Simulation summary

Al1 Ru1 (#221), freestanding 2.95-nm-thick (110)-oriented thin film, 14 atomic layers thick, top surface covered by an ordered fluorine overlayer at 7.9 atoms nm⁻²
functional: DFT-r2SCAN
remark: magnetic here, unlike the bulk, perhaps spuriously; functionals differ widely on its moments
Fermi-level DOS normalized per conductor atom: 0.779 states/(eV atom)

pristine Cu2O(111), ordered monolayer of the sulfonic acid C10H5F17O3S (R-SO3H → RSO3* + H*, R = 1H,1H,2H,2H-perfluorodecyl, H* on a surface anion), molecular coverage 1.61 nm⁻², 1 per periodic cell
functional: r2SCAN+rVV10 on rev-vdW-DF2 geometries
remark: not checked against measurements; a non-stoichiometric surface may be more stable; includes a rearrangement of the surface
energy change per molecule on reaction of the gas with the uncoated surface (negative if energy is released): -2.96 eV